PbAt₂, 2D form
functional: SCAN+rVV10
VBM depth below vacuum: 6.1 eV